Calculated properties

At the DFT (PBEsol) level, dipotassium telluride (Fm-3m) (+2% axial strain along [001] at fixed cross-section) (remark: doubtful) shows a m_h* (harmonic average over directions) of 2.381 m₀.